Task: estimate the TASK result for C on Si's site with added H near the interface of nitrided SiO2 on the polar faces of 4H-SiC (interface 1, nitrided SiO2 against the Si face ((0001)) of 4H-SiC, 3.2 Å into the 4H-SiC) (remark: one site in one model; the passivant doesn't stay bonded at the defect; the same calculation in HSE06 missed its lab check).
Answer: ε(+1/0) − E_VBM, 4H-SiC 1.30 eV and ε(0/-1) − E_VBM, 4H-SiC 1.65 eV